## tetragonal LaTaAsO (P4/nmm, no. 129), using the LaTaPO cell parameters
HSE06 hybrid DFT results
N(E) within ~0.2 eV of E_F: 0.337 states/eV per atom

## hexagonal PdAgC2 (P63/mmc, no. 194), using the PdAgO2 cell parameters
r2SCAN meta-GGA results
N(E) within ~0.2 eV of E_F: 0.821 states/eV per atom

## rhombohedral BaIr (R-3m, no. 166), at a pressure of 8 GPa
AM05 results
N(E) within ~0.2 eV of E_F: 0.717 states/eV per atom
average Fermi velocity: 2.787 10⁵ m/s
max. atomic spin moment m_s: 0.000 μB

## triclinic TiAuCl6 (P-1, no. 2)
DFT-LDA results
N(E) within ~0.2 eV of E_F: 0.546 states/eV per atom
max. atomic spin moment m_s: 0.000 μB